formula & space group & case & functional & remark & result \\
\hline
zincblende SiGe & F-43m, no. 216 & point defect Cᵢ, an ordered alloy, charge -1, Cs symmetry, local vibrational mode: the highest of 3 & RPBE at r2SCAN's lattice & - & harmonic frequency calculated in the 64-atom host supercell with one k-point 1030 1/cm \\
am-InGaZnO₄ & - & O atom (bonded to 1 In, 1 Ga and 1 Zn; to 2 In, 1 Ga and 1 Zn without the defect; 1.71 Å from the defect) at interstitial H (charge -1; as a hydroxyl; nearest metals Zn at 2.4 Å, Zn at 2.5 Å, Zn at 2.6 Å, In at 2.6 Å and Ga at 2.8 Å) & HSE06 on r2SCAN geometries & such values missed their lab check; a learned potential made the glass; it may ionize in a larger cell; metals trap two of the electrons, and in HSE06 such forms are almost never as stable as charge +1 & oxygen-17 quadrupolar coupling C_Q 4.07 MHz \\
2H-WSe2 & P63/mmc & interstitial As, with the pure elements as reservoirs & DFT-HSE06 & a lower state may be missing; not checked against measurements & defect formation energy at mid-gap 4.00 eV; ground-state defect charge for E_F − E_V = E_g/2 -1 e; ΔE_f(q = +2) with the Fermi energy at the VBM 4.15 eV; ΔE_f(q = 0) with the Fermi energy at the VBM 4.26 eV; ΔE_f(q = -1) with the Fermi energy at the VBM 4.76 eV \\
gas-phase dissociative ionization e⁻ + Si(OMe) → Si⁺ + OCH3 + 2 e⁻ & - & - & B2GP-PLYP-D3(BJ)//ωB97X-D3(BJ) & not checked against measurements & thermochemical threshold at 0 K 12.54 eV \\
bare Rh(111) surface & - & surface Rh atom (bonded to H and 9 Rh; level with the adsorbate-free surface's top heavy atom; one of 2 alike) beside reacted B2H6 (split into B2H5 (on Rh) and H (on Rh)), 1.01 nm⁻² coverage & r2SCAN+rVV10 & other products may be lower & interatomic distance between bonded Rh and H atoms 1.84 Å; lower end of the Rh–Rh bond-length range 2.63 Å; length of the longest rhodium–rhodium bond 2.74 Å \\
Ga-doped rocksalt Al₀.₈₃Sc₀.₁₇N with 33.3% of the cation sites substituted & - & zero external stress, random alloy modelled by one Al₂₄Ga₁₆Sc₈N₄₈ SQS & DFT-PBEsol & - & lattice parameter a 4.188 Å \\
a-SiO₂ slab with 4.1 surface OH per nm² & - & bis(cyclopentadienyl)dimethylhafnium adsorbed on a full inhibitor layer of acetic acid (bound by AcOH + OH* → C2H3O2* + H2O; 3.4 per nm²), in-plane cell area 1.45 nm², pressure of the gas 10 Pa & transition-state theory on rev-vdW-DF2//r2SCAN+rVV10 & not checked against measurements; one patch of a glass that a learned potential made; the slab has a lower form; with estimated vibrations & log₁₀ of the equilibrium fractional surface coverage of the undissociated molecule at 250 °C, reactions excluded -8.1 \\
Ti₅Si₃ & P6₃/mcm, no. 193 & point defect V(Si) & DFT-r2SCAN & it's magnetic in only some functionals & defect relaxation volume (192-site supercell) -4.8 Å³; distance from the vacancy to the nearest Ti atom 2.51 Å \\
sapphire (Al₂O₃) & - & point defect Gd(Al), charge state 0, defect concentration 1×10²⁰ cm⁻³, orientational average & r2SCAN + T-matrix and Boltzmann transport & this method missed its lab check; may not be converged in the phonon mesh & drop in κ_lat at T = 300 K 36 %; defect-induced thermal resistivity at 300 K 14 m K/kW \\
amorphous In-Ga-Zn oxide (In:Ga:Zn = 4:2:3) & - & O atom (neighbours Ga at 1.79 Å (which has 4 O), Zn at 2.03 Å (4 O), In at 2.06 Å (5 O); 2.32 Å from the defect) at an O vacancy (charge +2; the missing O was bonded to 2 In, 1 Ga and 1 Zn; nearest metals Ga at 2.1 Å, In at 2.4 Å, In at 2.5 Å, Zn at 2.7 Å and In at 3.0 Å) & DFT-r2SCAN & such values missed their lab check; a learned potential made the glass & oxygen-17 quadrupolar coupling C_Q 5.85 MHz; quadrupolar asymmetry 0.69 \\
Ta₂N & P-3m1, no. 164 & random substitution of nitrogen by oxygen, defect-to-lattice-site ratio 12.1:100, corresponding to 36% of the nitrogen positions & DFT-PBEsol & a cell changed shape, which a film might not allow & typical nearest-neighbour O–O separation 2.85 Å; typical nearest-neighbor distance from O to N 2.87 Å; typical nearest-neighbor distance from O to Ta 2.20 Å; typical nearest-neighbour N–N separation 2.91 Å; typical nearest-neighbor distance from N to Ta 2.16 Å; typical nearest-neighbour Ta–Ta separation 2.80 Å \\
an isolated pair of neutral Re and Au atoms & - & lowest electronic state found, classical scattering by the repulsive part of the potential, by centre-of-mass energy & scalar-relativistic PBE0 & not checked against measurements & elastic momentum-transfer cross section Q_m at 100 eV 5.53 Å²; elastic momentum-transfer cross section Q_m at 300 eV 3.71 Å²; elastic momentum-transfer cross section Q_m at 1000 eV 2.24 Å²; elastic momentum-transfer cross section Q_m at 3000 eV 1.32 Å² \\
(2×1) Si(100) with Cl on every dimer atom, one each & - & etch step (*Si)SiCl3 → *SiCl + SiCl2(g) (SiCl2 leaving; once the site has reacted with 2 Cl2), 1.18 nm² surface cell & r2SCAN+rVV10 & includes the strain of a crowded layer & silicon-chlorine distance in the transition-state geometry, for the bond that forms 2.20 Å; r(Si-Cl) at the TS, bond broken 3.07 Å; Si–Si distance at the saddle point, bond broken by the reaction 2.88 Å; ω_imag at the TS, lower bound on its absolute value 59 1/cm \\
bare W(110) versus amorphous Si3N4 with 4.3 NH2 and 4.3 NH per nm² & - & initial uptake of tetrakis(tert-butoxo)hafnium after the inhibitor acetylacetone (enol) (100 Pa; a layer with a one-molecule gap in each cell wherever it stays), precursor at 10 Pa & transition-state theory on rev-vdW-DF2//r2SCAN+rVV10 (no better than guessing on published processes) & this method missed its lab check on sticking probabilities; first steps on ideal surfaces, not a film's selectivity; one patch of a glass that a learned potential made; the slab has a lower form; this approach missed its lab check on selectivity; uptake on W(110) is rough & log10 of the uptake selectivity for W(110) over Si₃N₄ (ratio of rates) at 150 °C -3.5; log10 of the uptake selectivity for W(110) over Si₃N₄ (ratio of rates) at 250 °C -2.9; log10 of the uptake selectivity for W(110) over Si₃N₄ (ratio of rates) at 350 °C -2.5 \\
aqueous cleavage of the Si-O bond of Si(OH)2-O in the ring Si(OH)2O(SiH2O)4 (a cluster model of SiO2) by water & - & competing associative path, not the lowest found, 3 extra explicit waters, pure water & ωB97M-V/SMD//B3LYP-D4 & this method missed its lab check & Gibbs free energy barrier at 25 °C (largest rise from the reactants or any preceding minimum) 80.3 kJ/mol \\
beta-Si₃N₄ & - & nearest-neighbor Oᵢ–Oᵢ pair, charge -1, spin 1/2, about C1 symmetry, nucleus: N with 1 N at 1.36 Å and 2 Si at 1.73 to 1.75 Å, 1.36 Å from the atom with the most spin & DFT-HSE06 & - & nitrogen-14 hyperfine interaction tensor eigenvalue closest to zero 6.64 MHz; ¹⁴N HFC principal value A_ii (second largest in magnitude) -7.72 MHz; largest-magnitude principal component of the nitrogen-14 hyperfine interaction -8.19 MHz; core spin-polarisation contribution to the ¹⁴N Fermi contact term -3.95 MHz \\
W solute at the Σ5(310)[001] STGB in fcc Cu & - & Cu substitutional site, 2.1 Å off the boundary plane, 1 solute/0.81 nm² & DFT-r2SCAN & this method missed its lab check & segregation energy from substitutional solution in bulk copper (negative when the solute is bound) -0.35 eV \\
SiCl₃F* dissociation to SiCl₃* + F* over the Ru/Si-terminated CsCl-type RuSi(110) slab & - & - & rev-vdW-DF2 & this method missed its lab check; the path may rise further; only an estimate, as no saddle converged & intrinsic activation energy of the surface step, from the adsorbed reactant 0.70 eV; TS energy vs. gas-phase reactant 0.30 eV \\
clean TiN(100) & - & C atom (in C4F6; bonded to F and 2 C; one of 2 alike) of reacted octafluorocyclobutane (split into C4F6 (on Ti) and 2 × F (on Ti)), 0.86 nm⁻² coverage & RPBE ΔSCF on r2SCAN+rVV10 geometries & its lab check passed, but had no case like this; other products may be lower; a charge-transfer final state, so the main line may lie higher & C 1s BE (vs. E_F, one-point calibration to experiment) 287.67 eV \\
WF₆ on GaN(0001) terminated by a 3:1 mix of OH and H₂O on the top Ga atoms & - & undissociated, 0.95 molecules/nm² & r2SCAN+rVV10 & not checked against measurements; the slab has an unscreened polarization field; the surface is metastable, as it has a lower form; a bond of the surface opens & energy of adsorption, negative when adsorption is favorable -1.72 eV \\
RuAl & Pm-3m, no. 221 & freestanding 1.05 nm (110) film, 5 atomic layers thick, top surface covered by an ordered chlorine overlayer at 7.9 atoms nm⁻², T = 300 K, current ∥ [1-10] & RPBE on rescaled r2SCAN geometries & not checked against measurements; functionals differ widely on its moments; the adsorbed atoms are so close that they probably repel and overlap & ballistic conductance per unit width 10.4 G₀/nm; area-normalized ballistic conductance 0.758 ×10¹⁵ S/m²; bulk-normalized ballistic conductance per area 0.571; σ/σ_bulk in the constant relaxation time approximation with τ = τ_bulk 0.316; ballistic conductance relative to the clean film along the same crystal direction 0.836 \\
shorted metal-ferroelectric-metal structure of Pca2_1 Hf₀.₅Zr₀.₅O₂(001) with Rh(111) as top and bottom electrodes & - & 8 cation planes thick, ordered alloy, fcc Rh strained to fit the film, abrupt single-domain model, polarization counted from cubic fluorite, at the interface that the polarization points away from & r2SCAN+rVV10 & not checked against measurements; the electrode is strained by up to 5.4% & 2D density of O(film)···Rh(electrode) close contacts 12.6 per nm²; minimum distance between O in the film and Rh in the electrode 2.00 Å; mean separation of film O and electrode Rh atoms in contact across the interface 2.10 Å; 2D density of Zr(film)···Rh(electrode) close contacts 11.4 per nm²; minimum distance between Zr in the film and Rh in the electrode 3.01 Å; mean separation of film Zr and electrode Rh atoms in contact across the interface 3.45 Å \\
4H-SiC & P63mc & B on Si's site next to interstitial C, 4H polytype, charge -1, Cs symmetry, local vibrational mode: the 2nd highest of 3 & DFT-r2SCAN & - & harmonic frequency ω 1042 1/cm; harmonic wavenumber ν̃ after ¹¹B → ¹⁰B isotope substitution of the defect boron atom 1067 1/cm; harmonic wavenumber for ¹²C → ¹³C isotopic substitution at a site 1.57 Å from the B atom of the defect 1029 1/cm \\
dissociation of BOC(CF₃)(CHC(CF₃)(O))* into hfac* and B* on Ir(111) & - & hfac: hexafluoroacetylacetonate & harmonic transition-state theory on optB88-vdW//rev-vdW-DF2 & the same calculation in rev-vdW-DF2 missed its lab check on barriers; the barrier may be too low, as DFT didn't follow the whole path; a much lower path may exist & log10(k_f/s⁻¹) at 200 °C -3.7; log10(k_f/s⁻¹) at 300 °C -0.7; log10(k_f/s⁻¹) at 400 °C 1.5; log10 of the reverse rate constant in s⁻¹ at 300 °C, per site at unit coverages 7.6 \\
Hf(CH₃O)₄ + Al(CH₃)₃ → Hf(CH₃O)₃(CH₃) + Al(CH₃O)(CH₃)₂ (gas-phase ligand exchange) & - & - & PBE0-D3(BJ)//ωB97X-D3(BJ) & not checked against measurements & enthalpy change of the reaction at 298 K 25.3 kJ/mol \\
amorphous mixed oxide of indium, gallium and zinc in the atomic proportions 5:1:6 & - & O atom (bonded to 2 In and 2 Zn; 3.33 Å from the defect) at interstitial H (charge -1; as H on metal; nearest metals Zn at 1.7 Å, Zn at 1.8 Å, In at 2.6 Å, In at 2.9 Å and Ga at 3.0 Å) & DFT-r2SCAN & such values missed their lab check; a learned potential made the glass; usually not the lowest form at this charge & oxygen-17 quadrupolar coupling C_Q 3.03 MHz; quadrupolar asymmetry 0.89 \\
amorphous mixed oxide of indium, gallium and zinc in the atomic proportions 2:3:1 & - & Ga atom (with a share of the trapped electrons; neighbours O at 1.86, 1.90 and 1.96 Å; nearest metal In at 2.72 Å; 3.88 Å from the defect) at interstitial H (charge -1; as a hydroxyl; nearest metals Zn at 2.4 Å, In at 2.5 Å, In at 2.5 Å, In at 2.6 Å and In at 2.9 Å) & LAK ΔSCF on r2SCAN geometries & not checked against measurements; a learned potential made the glass; metals trap two of the electrons, and in HSE06 such forms are almost never as stable as charge +1; includes a lasting rearrangement of the glass; without the cell's charged background, about 0.2 eV higher per unit of positive charge & Ga 2p core-level shift (CLS) from the mean Ga binding energy in the pristine film -0.90 eV \\
cyclo[CH(SiCl)CHCHCHCH] adsorbate on the Si-terminated (10-12) surface of NbSi₂ & - & - & rev-vdW-DF2 & - & d(Si_ads–Nb_surf), shortest 2.62 Å; shortest Si_ads–Si_surf distance 2.76 Å; d(C_ads–Si_surf), shortest 1.95 Å; Cl-Si bond length of the adsorbed species 2.20 Å; Si-C bond length of the adsorbed species 1.96 Å; longest C-C bond length in the adsorbate 1.55 Å \\
amorphous In-Ga-O with In:Ga = 1:1 & - & nearest metal to an H on metal at interstitial H (charge -1) & LAK on r2SCAN geometries & such values missed their lab check; a learned potential made the glass; some sites include a lasting rearrangement of the glass; most sites probably have a lower form & mean absolute ⁷¹Ga NQCC (C_Q) across 10 sites where that atom is Ga 18.7 MHz; magnitude of the weakest ⁷¹Ga NMR quadrupolar coupling C_Q among 10 such Ga sites 10.2 MHz; upper end of the range of unsigned ⁷¹Ga quadrupole couplings C_Q at 10 such gallium sites 25.1 MHz; standard deviation (1σ) of the magnitude of the ⁷¹Ga quadrupolar coupling constant C_Q over 10 sites where that atom is Ga 4.8 MHz; size of the quadrupole coupling C_Q of ⁷¹Ga (mean over the 4 sites where it's bonded to 3 O and 1 H) 18.5 MHz; size of the quadrupole coupling C_Q of ⁷¹Ga (mean over the 5 sites where it's bonded to 4 O and 1 H) 18.9 MHz \\
hexagonal La2O3 & P-3m1 & vacancy of O next to a vacancy of O, charge -2, spin 1, on the O site with 6 La at a mean 2.73 Å and the O site with 4 La at a mean 2.39 Å, about Cs symmetry, nucleus: La with 6 O at 2.35 to 2.77 Å, 3.74 Å from the atom with the most spin & r2SCAN on HSE06 geometries & - & spin density integrated over the atom's Voronoi cell 0.125 electrons \\
monoclinic HfO2(010) between Mo(110) electrodes & - & O atom (bonded to 4 Hf at 2.08 to 2.17 Å; 4.1 Å into the monoclinic HfO2(010) from the electrode's outer plane) in a stack & r2SCAN ΔSCF & atoms' shifts narrowly missed their lab check; one small model of the interface; the shift's zero is unsure by a few tenths of an eV & O 1s BE shift (reference: mean peak position in monoclinic HfO₂(010), 3–5.5 Å from the metal) 0.39 eV \\
gas-phase addition of H₂ to MoO₂F₂ to form MoH(O)(OH)F₂ & - & - & PBE0-D3(BJ)//ωB97X-D3(BJ) & not checked against measurements & activation enthalpy ΔH‡ at 298 K for the singlet pathway from isolated reactants 146.9 kJ/mol \\